Calculated properties

bond-scission step SiIN(C(CH3)(NCH(CH3)2))(CH(CH3)2)(ad) → I(ad) + SiN(C(CH3)(NCH(CH3)2))(CH(CH3)2)(ad) on the Si-terminated (111) facet of CoSi2; harmonic transition-state theory on r2SCAN+rVV10//rev-vdW-DF2 (remark: the same calculation in rev-vdW-DF2 missed its lab check on barriers); log10 of the forward rate constant in s⁻¹ (200 °C) 4.4; log10 of the forward rate constant in s⁻¹ (300 °C) 5.9; log10 of the forward rate constant in s⁻¹ (400 °C) 7.0; log10 of the backward rate constant in s⁻¹ (300 °C, per site at unit coverages) -2.1
PbSr in Cmcm, r2SCAN structure, axes c < a < b; LAK + Boltzmann transport with a constant mean free path (remark: the same calculation in r2SCAN missed its lab check; so anisotropic that a polycrystal's value can lie far from the mean); apparent carrier density from the size of the mean Hall coefficient at 295 K 0.657 ×10²² cm⁻³; Hall mobility at 295 K per nm of mean free path 2.65 cm²/(V s)